Computed values

HfN$_4$Ti$_3$ [Pm$\bar{3}$m, cubic] was studied in r²SCAN, where its rms displacement along one axis at 298 K (Hf) equals 0.046 Å, its rms displacement along one axis at 298 K (Ti) equals 0.065 Å and its rms displacement along one axis at 298 K (N) equals 0.059 Å.
magnesium selenate [Pnma, orthorhombic] was studied in r²SCAN (remark: without LO-TO splitting), where its highest zone-center phonon equals 963 cm⁻¹.